Calculated properties

Compound, Case, Method, "Near-Fermi-level density of states (DOS, window half-width ≈ 0.2 eV) [states/eV per atom]", max. atomic spin moment ms [Bohr magnetons], Maximum magnitude of the site-projected orbital moment [Bohr magnetons]
beta-MnNi, +1.5% uniaxial deformation along [111], r2SCAN+SOC, 0.535, 3.863, 0.048